Simulation summary

Formula  Symmetry  Case  Theory  Remark  Result
ordered PtGe0.5Si0.5  Pmc21  Cu at the Pt position (next to 4 Ge, 4 Pt and 2 Si), 1/16 substitution  DFT (PBEsol)  -  substitution energy 1.27 eV
Ta2NbVTeSe7  -  sheet  RPBE  -  average DOS within approximately ±0.4 eV of the Fermi level 0.496 states/eV per atom; spin polarization ratio near the Fermi energy 10.88 %; maximum local spin moment 1.453 μ_B
Cd2 Hg1 S1 Te2(010) slab  Imm2  8.9 Å thin film  WC  doubtful: it includes the strain energy of another functional's geometry  surface energy γ 0.22 J m⁻²
B-Ta2O5  -  neutral vacancy on the Ta sublattice, supercell size: 28 atoms, chemical potential limit: Ta-rich  PET-OMat-S+D3(BJ) (machine-learned potential)  -  formation enthalpy 13.34 eV
2H-AlP(10-10) slab  -  10.0 Å thin film  PBEsol+D3  -  VBM depth below vacuum 5.77 eV
Al2 Ge1 O6 Sn1  R3  -  DFT (PBE)  -  volume 10.7 Å³ per atom
Fe1 Ti1(110) slab  Pm-3m  10.3 Å thin film  EAM (force field)  -  surface energy γ 1.79 J m⁻²
Cd1 Hg1 S1 Se1(11-20) slab  R3m  4.3 Å thin film  hybrid DFT (HSE06)  -  CBM depth below vacuum 3.83 eV
Ba2 O6 Sn1 Ti1  P4mm  N at the O position (next to 2 Sn), 1/24 substitution  DFT (PBE)  doubtful  maximum local spin moment 0.483 μ_B
Si1 Ti1(010) slab  Cmmm  14.6 Å thin film  DFT (PBE)  -  mean distance to the closest neighbouring atom 2.642 Å; film thickness (nucleus to nucleus) 12.62 Å; separation of the closest pair of atoms 2.641 Å
Ti2WMoSi4  Pmm2  neutral Si vacancy (next to 2 Mo, 6 Si, 2 Ti and 2 W), 32-atom cell, from the pure elements  PET-MAD-S 1.6 (machine-learned potential)  -  formation enthalpy 2.48 eV
Al4 Rh1 Ru3  Im-3m  -  DFT (r2SCAN)  -  compression modulus 220 GPa
Co2B  I4/mcm  Cl substituting for B, 1 in 8  DFT (PBEsol)  -  unit-cell parameter a 4.955 Å; unit-cell parameter c 4.263 Å; mean dopant–neighbour distance over the 10 closest atoms 2.250 Å; volumetric strain based on volume per atom 4.334 %
B1 C1 Si4 Ti12  P-62m  -  DFT (PBE)  -  ΔE_f -0.66 eV per atom
B20 PtAl  P213  (001) surface, 7.4 Å film  DFT (PBE)  -  workfunction 4.55 eV
GeSiC2  R3m  -  DFT (LDA)  doubtful: it includes the strain energy of another functional's geometry  ΔE_f 0.30 eV per atom